Calculated properties

a monolayer of SnS-type Sn2STe whose upper sublayer holds Sn and S and whose lower sublayer holds Sn and Te (uniform polarization switching, lattice not relaxed, at the highest-energy point of the path) was studied in r2SCAN+rVV10 (remark: not checked against measurements), where its closest Sn–S contact around 5-coordinate Sn equals 2.54 Å, its longest Sn–S bond distance at the 5-coordinate Sn site equals 3.56 Å, its closest Sn–Te contact around 5-coordinate Sn equals 2.88 Å and its longest Sn–Te bond distance at the 5-coordinate Sn site equals 3.21 Å.